Within PBEsol ΔSCF on r2SCAN+rVV10 geometries, a surface Ru atom (bonded to H and 9 Ru; level with the adsorbate-free surface's top heavy atom; one of 3 alike) beside reacted HI (split into I (on Ru) and H (on Ru)) on clean Ru(0001) (adsorbed at a surface density of 0.99 × 10¹⁴ per cm²) (remark: its lab check passed, but had no case like this; other products may be lower) is found to have a core-level Ru 3d5/2 binding energy (from the Fermi level, calibrated to one measured line) of 279.72 eV and a core-level Ru 3d5/2 binding-energy shift (relative to the substrate's own line) of -0.27 eV.